DFT results

| crystal | space group | functional | incompressibility [GPa] |
|---|---|---|---|
| NbCo2Ni | No. 25 | PET-OMat-S (machine-learned potential) | 179 |
| magnesium tin nitride (MgSnN2) | No. 160 | PET-MAD-S 1.6 (machine-learned potential) | 125 |
| Cu2InAlSe4 | No. 164 | SevenNet-l3i5 (machine-learned potential) | 52 |
| CuInW2O8 | No. 3 | MACE-MPA-0 (machine-learned potential) | 113 |